Q: What does RPBE//rev-vdW-DF2 give for the reaction Al(dmap)* → Al* + dmap* on Al-terminated θ-CuAl2(001) precovered with 2.7 dmap per nm² (1.83 nm² cell, dmap: 1-dimethylamino-2-propoxide) (remark: the layer rearranges into a higher form than its reference, and a lower one may exist; the search may have missed a lower arrangement of the layer; only an estimate, as no saddle converged; it binds differently on the clean surface; the clean surface's cell may differ in width; the clean surface's value is doubtful)?
A: The ΔΔE_TS (covered − clean, each vs. gas phase) is 2.47 eV.

Q: What does r2SCAN ΔSCF on HSE06+D3(BJ) geometries give for a Mo atom (bonded to 1 F at 2.19 Å and 5 S at 2.37 to 2.38 Å; bonded to the added F; 3.0 Å into the monolayer MoS2 from the other interface) at an S vacancy with added 2 F (charge +2; 1.2 Å into the monolayer MoS2 from the interface) in a stack of 1L MoS2 covered by amorphous SiO2 (remark: atoms' shifts narrowly missed their lab check; one small model of the interface)?
A: The Mo 3d BE shift with respect to the mean line of pristine 1L MoS2 is 1.19 eV.

Task: estimate the r2SCAN on HSE06 geometries result for a W-for-In substitution in monoclinic InGaZnO4 (P2/m, #10) (Ga and Zn ordered in rows, charge +2, spin 1/2, on the In site with 6 O at a mean 2.19 Å, about Ci symmetry, nucleus: O with 1 Ga at 2.03 Å, 1 W at 2.04 Å and 2 In at 2.29 to 2.30 Å, 2.04 Å from the atom with the most spin, mean of 2 alike) (remark: sensitive to the k-mesh).
Answer: ¹⁷O quadrupolar coupling constant CQ 1.32 MHz and integrated spin magnetization in the atom's Voronoi volume 0.037 electrons

Task: estimate the r2SCAN+rVV10 result for the band of the torsion of OH bonded to Si (mixed with the bend of OH bonded to Hf; one mode per cell) at the reacting site after the step Hf-O-H* + Ti(OMe)4 → Hf-O-Ti(OMe)3* + MeOH (earlier: HfCl4 binds at O-H and loses Cl as HCl, then H2O replaces the grafted group's Cl with OH, releasing HCl (three times)) on low-cristobalite SiO2(101) (single-silanol coverage: 4.9 nm⁻²) (1.6 nm² cell) (remark: the product may have lower forms).
Answer: portion of the band attributable to the stated motion 60 %

Q: What does ωB97M-V/SMD//B3LYP-D4 give for the aqueous cleavage of the Sc-N bond of ScCl2(H2O)-NHSc(OH)2(H2O) (a cluster model of ScN) by OH⁻ (3 further explicit waters, etchant at 1 mol/L, hydrolysis) (remark: this method missed its lab check; the metal has fewer neighbors than in many solids, so may react far more easily than its film; the metal may hold too few waters; ωB97M-V's barriers on metals are below measured ones; forms with a further bridge, which can be much lower, were left out)?
A: The electronic part (gas phase) of the Gibbs activation barrier at 25 °C is 130.9 kJ mol⁻¹, the implicit solvation term in ΔG‡ (25 °C) is -65.3 kJ mol⁻¹, the zero-point vibrational energy (ZPVE) contribution to the Gibbs energy of activation at 25 °C is -10.5 kJ mol⁻¹, the thermal enthalpy correction to ΔG‡ (excluding ZPE) at 25 °C is 0.2 kJ mol⁻¹ and the entropic barrier −TΔS‡ at 25 °C is -1.2 kJ mol⁻¹.

Task: estimate the r2SCAN+rVV10 result for a polar o-phase (Pca21) Hf0.5Zr0.5O2 (111) layer between two grounded Pt (111) contacts (6 cation planes thick, ordered alloy, fcc Pt strained to fit the film, abrupt single-domain model, polarization counted from cubic fluorite, with 1 O removed for each outermost cation at its top interface) (remark: not checked against measurements; an electrode reconstructed).
Answer: shift in the average of the top and bottom electron barriers on switching the polarization from down to up -0.31 eV, areal energy difference ΔE/A (polarised up minus polarised down) 0.63 J/m2 and top-electrode voltage needed to cancel the built-in energy bias between the two polarities, to first order -1.09 V

Q: What does rev-vdW-DF2 give for CH3OH on the Si/Ti-terminated (0001) surface of Ti5Si3 (remark: this method missed its lab check on binding energies; the program warned about an electronic state)?
A: The harmonic ΔG_ads at 200 °C, 10 Pa is 0.11 eV, the harmonic ΔG_ads at 300 °C, 10 Pa is 0.35 eV and the harmonic ΔG_ads at 400 °C, 10 Pa is 0.58 eV.

Task: estimate the r2SCAN meta-GGA result for Ru substituting for Co at the coincidence interface of B20 CoSi(001) with O-terminated α-quartz SiO2(0001) (substituting for Co 3.0 Å from the interface plane, one solute atom per 1.54 nm², matched at 8:7 surface cells, rotated by 0°, SiO2 strained by 2.9% and 1.8%) (remark: not checked against measurements; an idealized interface, with no sites tried inside the SiO2; the partner has distorted; r2SCAN probably overstates its magnetism; the host has moments that may be an artifact; the interface was relaxed in a higher electronic state).
Answer: energy change on moving the solute from a substitutional site in bulk CoSi to the segregation site -0.72 eV

Q: What does harmonic transition-state theory on optB88-vdW//rev-vdW-DF2 give for the reaction Ti(N(CH3)2)3(Cp)* → Ti(CH3NCH2)(N(CH3)2)2(Cp)* + H* on Si/Ti-terminated C54-TiSi2(131) (axes a < b < c) (remark: the same calculation in rev-vdW-DF2 missed its lab check on barriers; the barrier may be too low, as DFT didn't follow the whole path)?
A: The log10 of the reactive uptake coefficient per gas-surface collision at T = 300 °C is 0.0.

Q: What does r2SCAN+rVV10 give for an O atom (bonded to H and C; donating an H bond to O) of intact adsorbed 2,2,6,6-tetramethyl-3,5-heptanedione (enol) on Ru(0001) with a quarter monolayer of atomic oxygen adsorbed at hcp hollows in a (2×2) arrangement (coverage 0.57 per nm²)?
A: The bond distance R(O–H) is 1.02 Å, the bond distance R(O–C) is 1.33 Å, the H-bond distance between its own H and the accepting O atom is 1.52 Å and the z coordinate relative to the highest non-hydrogen atom of the slab without adsorbate is 1.5 Å.

Q: What does r2SCAN meta-GGA give for Y on Ti's site in amorphous Ti38B25N37 (mean over sites) (remark: not checked against measurements; a learned potential made the glass; only 2 sites gave a value; sites were chosen for an easy hop of the host's atom)?
A: The binding energy to a neighboring Ti vacancy (positive = attractive) is 0.81 eV and the Ea(vacancy hop) − Ea(Ti self-hop), from barrier difference minus vacancy binding is -1.59 eV.

Q: What does ωB97M(2) with measured sublimation enthalpies give for the reaction MoO2(acac)2(g) + 7 CH3OH(g) → Mo(s) + 13/2 CO2(g) + 21/2 CH4(g) (acac: acetylacetonate) (remark: the same calculation in ωB97M-V missed its lab check)?
A: The reaction enthalpy at 298 K is -7.21 eV.

Q: What does DD-r2SCAN give for a Mg-for-B substitution adjacent to interstitial H in c-BN (in its lowest form at each charge) (remark: not checked against measurements)?
A: The transition level ε(0/-2) measured from the VBM is 5.20 eV, the pressure coefficient of ε(0/-2) − EV is 9 meV/GPa and the pressure coefficient of the depth of the (0/-2) charge transition level below the conduction band edge is -5 meV/GPa.

Task: estimate the HSE06 on r2SCAN geometries result for nickel on the gallium sublattice at the P-core 30° Shockley partial dislocation in cubic GaP (F-43m, #216) (Burgers vector 1/6⟨112⟩, line along ⟨110⟩, glide plane (111), core structure: glide set, with its core atoms paired along the line, one defect per 15.4 Å of line) (remark: not checked against measurements; one charge is missing in this method; includes the potential of a charged line, which depends on the cell).
Answer: core-site defect level (0/-2) above bulk Ev 0.54 eV

Q: What does collision-limit rate theory on ωB97M-V//ωB97X-D3(BJ) give for the gas-phase ligand exchange Sc(Me-amd)Cp2 + AlH3 → ScH(Me-amd)Cp + AlH2Cp (Me-amd: N,N'-dimethylacetamidinate) (remark: not checked against measurements; no saddle was found, and the real rate may be far lower; the pair may be trapped as a complex)?
A: The base-10 logarithm of an upper limit to the limiting high-pressure rate constant k∞ in cm³ molecule⁻¹ s⁻¹ at 100 °C is -23.1, the base-10 logarithm of an upper limit to the limiting high-pressure rate constant k∞ in cm³ molecule⁻¹ s⁻¹ at 200 °C is -19.7, the base-10 logarithm of an upper limit to the limiting high-pressure rate constant k∞ in cm³ molecule⁻¹ s⁻¹ at 300 °C is -17.5 and the base-10 logarithm of an upper limit to the limiting high-pressure rate constant k∞ in cm³ molecule⁻¹ s⁻¹ at 400 °C is -16.0.

Q: What does DD-PBE0 on HSE06 geometries give for an Al-for-Si substitution adjacent to a Ti-for-Hf substitution in hafnon (HfSiO4) (charge +2, spin 3/2, about C1 symmetry, nucleus: Si with 4 O at 1.60 to 1.66 Å, 3.52 Å from the atom with the most spin) (remark: the isotropic part lacks core polarization)?
A: The isotropic ²⁹Si hyperfine parameter A_iso is 12.5 MHz and the ²⁹Si anisotropic hyperfine parameter b (with A∥ = a + 2b) is -0.26 MHz.